Calculations on the (010) surface of PtAl3 (space group Pnma) (11.5 Å film) with DFT (PBEsol) yield an electron work function of 3.91 eV. Calculations on a (101) thin film of Ta3WMn2 (~12 Å slab cut parallel to {310} of the cubic parent structure, with Cr occupying the outermost Mn sites) with r2SCAN meta-GGA (remark: doubtful) yield an electron work function of 4.10 eV. Calculations on the (110) surface of ZrRuSb (space group F-43m) (11.1 Å film) with DFT (PBEsol) yield an electron work function of 3.95 eV. With DFT (PBEsol), we obtain for a (001) slab of Ti4W (space group P21/m) (film thickness 6.9 Å) an electron work function of 3.50 eV. Calculations on a (001) slab of TaW4Mo (space group P21/m) (film thickness 15.5 Å) with HSE06 hybrid DFT yield an electron work function of 3.85 eV. Calculations on the (001) surface of V5Al2 (space group C2/m) (13.2 Å film) with DFT (PBEsol) yield an electron work function of 3.70 eV. Calculations on the (10-10) surface of La2AsTe (space group R-3m) (11.4 Å film) with HSE12 yield an electron work function of 3.31 eV. Calculations on the (110) surface of Ca4Al2N (space group I41/amd) (8.5 Å film) with DFT (PBEsol) yield an electron work function of 2.79 eV. Calculations on the (101) surface of Pd2AgCu3 (space group P4/mmm) (5.7 Å film) with HSE06 hybrid DFT yield an electron work function of 4.39 eV. With DFT (PBEsol), we obtain for a (100) film of LaAg2Zn2 (about 8 Å thick (on the ordered crystal's own axes), with Au for the outermost Ag) an electron work function of 3.70 eV. With DFT-LDA, we obtain for the (100) surface of SrRuIrSi2 (space group I-4m2) (12.5 Å film) an electron work function of 4.22 eV. Calculations on a (110) slab of MnIr4 (space group I4/m) (film thickness 12.7 Å) with HSE06 hybrid DFT (remark: not the ground state) yield an electron work function of 5.10 eV.